Formula; Space group; Case; measured; Functional; Result
In3GaN4; Pm; -; -; r2SCAN+SOC; "shear modulus (Hill average) 65.67 GPa; Young's modulus (Hill average) 172.0 GPa; Poisson's ratio (Hill average) 0.309; Vickers hardness (empirical estimate) 9.916 GPa; longitudinal speed of sound in a polycrystal 5.938 km/s"
ZnZrSi; P-62m; -; -; r²SCAN; formation energy -0.55 eV per atom
Ni3Pt3CoMn; P-4m2; -; -; SevenNet-l3i5 (machine-learned potential); "shear modulus (Hill average) 84.86 GPa; Young's modulus (Hill average) 224.6 GPa; elastic constant C11 290.9 GPa; elastic constant C12 174.3 GPa; elastic constant C13 179.7 GPa; elastic constant C33 259.9 GPa"
Si2GeO6; C2; +1% uniaxial strain parallel to [010]; -; HSE06@PBE; theoretical band gap 6.57 eV
TiMgO3; C2/m; (001) plane strained biaxially by +3%, remaining dimensions unchanged; -; r²SCAN; "hole mass (harmonic mean over directions) 2.964 m_e; energy relative to the unstrained cell 19.82 meV/atom; mean in-plane stress, positive in tension 9.517 GPa"
AgLi5O2S; P4/mmm; +1.5% uniaxial strain parallel to [100]; -; GGA-PBEsol; "lattice constant c 8.077 Å; density 2.926 g/cm³; mean distance to the nearest neighbour 2.016 Å; shortest distance from Li to its first shell of neighbours 1.919 Å; longest distance from Li to its first shell of neighbours 2.018 Å; mean transverse strain -0.237 %"
MoV2TaO6; R3; +0.5% uniaxial strain parallel to [0001]; -; GGA-PBE; mean transverse strain -0.226 %
CuIrWTi; P4mm; -; -; LDA; "density of states within about 0.2 eV of the Fermi level 0.803 states/eV per atom; mean Fermi velocity 2.269 10⁵ m/s"
NiMnInAl; P4/mmm; (001) in-plane biaxial strain of +3%; -; GGA-PBEsol; volume 14.2 Å³ per atom
Nb2SeTe3; -; ultrathin sheet; -; PW91; density of states within about 0.2 eV of the Fermi level 0.861 states/eV per atom
Ta3Se2; Aem2; -; -; GGA-PBE; density of states within about 0.4 eV of the Fermi level 0.284 states/eV per atom
MgZnO2; Cm; -; -; r²SCAN; hole mass (harmonic mean over directions) 1.111 m_e
NiZn2H4; Cmmm; -; -; GGA-PBEsol; theoretical band gap 0.00 eV
AlIn4P5; R3m; -; -; SevenNet-l3i5 (machine-learned potential); bulk modulus 63 GPa
laitakarite (Bi4Se3); -; (0001) in-plane biaxial strain of +0.8%; -; GFN1-xTB (tight binding); "energy relative to the unstrained cell 0.745 meV/atom; mean in-plane stress, positive in tension 0.556 GPa"
Sb2Se3; Pnma; -; smallest direct gap 1.17 eV (orthorhombic, 298 K); HSE06@PBE; theoretical smallest direct gap 1.237 eV